According to PET-OMat-S (machine-learned potential), Ir$_3$Co$_4$ (R3m) (+2% uniaxial strain along [1-100]) has a ΔE vs. the undeformed cell of 5.885 meV/atom and a σ$_{uniaxial}$ (tensile > 0) of 7.218 GPa.
At the PBEsol level, Fe$_3$PtNi$_2$ (Cmmm) (+1.2% shear strain between [001] and [100]) shows a calculated E$_{gap}$ of 0.00 eV.